Simulation summary

1. trigonal N₃TaZr₂ (P-3m1): AM05 (remark: doubtful: it includes the strain energy of another functional's geometry) formation energy from the elements -1.57 eV/atom
2. tetragonal Al₂CoCu (P4/mmm): PET-OMat-S (machine-learned potential) formation energy from the elements -0.41 eV/atom
3. orthorhombic HfP₂S₆ (Fdd2): PET-MAD-S 1.6 (machine-learned potential) formation energy from the elements -0.84 eV/atom
4. orthorhombic Al₃As₂Ga₃P₄ (Pmm2): DFT-PBEsol formation energy from the elements -0.44 eV/atom
5. rock-salt aluminum phosphide: DFT-PBE formation energy from the elements -0.35 eV/atom [lab value: AlP (sphalerite, F-43m): formation enthalpy = -166.6 kJ/mol]
6. CaHg2Sb2 (I4/mmm): DFT (LDA) (remark: doubtful: it relaxed to a cell whose proportions differ from the given one's by over 8%) formation energy from the elements -0.27 eV/atom
7. Pb2Ir2O5 (P4/mmm): MACE-MPA-0 (machine-learned potential) formation energy from the elements -0.73 eV/atom
8. monoclinic La₃LuO₆ (Pm): MACE-MPA-0 (machine-learned potential) formation energy from the elements -3.61 eV/atom
9. trigonal Cu₅Hg (P3m1): DFT-PBE formation energy from the elements 0.20 eV/atom
10. monoclinic Cr₃MnSe₄ (P2/m): DFT (LDA) (remark: not the ground state; doubtful: it includes the strain energy of another functional's geometry) formation energy from the elements -0.11 eV/atom
11. trigonal Ge₁₅Sn (P3m1): PBE+D3 (remark: doubtful: it includes the strain energy of another functional's geometry) formation energy from the elements 0.04 eV/atom
12. GeSi5N8 (I-4): DFT-PBE formation energy from the elements -0.83 eV/atom
13. hexagonal B₃N₂Sb (P6₃/mmc): MACE-MPA-0 (machine-learned potential) (remark: doubtful: it includes the strain energy of another functional's geometry) formation energy from the elements 1.58 eV/atom
14. monoclinic AlInN₂ (C2/m): DFT (LDA) (remark: doubtful: it includes the strain energy of another functional's geometry) formation energy from the elements -0.61 eV/atom
15. trigonal HfN₃Ti₂ (P-3m1): DFT-PBE formation energy from the elements -1.94 eV/atom
16. AlBNP (P3m1): PET-OMat-S (machine-learned potential) formation energy from the elements -0.77 eV/atom